First-principles data

According to r2SCAN+rVV10, N2O adsorbed on hydroxylated bixbyite Y2O3(111), with 3.1 bridging OH per nm² (coverage 0.52 per nm², intact) has a shortest N(adsorbate)-Y(surface) bond length of 2.91 Å, a shortest O(adsorbate)-Y(surface) bond length of 2.75 Å, a largest Δd(N-O) on adsorption of 0.003 Å and a largest change in nitrogen-nitrogen bond length on adsorption of -0.001 Å.